DFT results

r²SCAN gives the (001) facet of Ti₃In (#59) (film 10.5 angstroms in thickness) a near-Fermi-level density of states (DOS, window half-width ≈ 0.2 eV) of 1.021 states/eV per atom.